- chalcopyrite MgSiAs2 in I-42d, -3% biaxial strain in the (001) plane: LDA (remark: without LO-TO splitting) highest Γ-point phonon frequency 400 cm^-1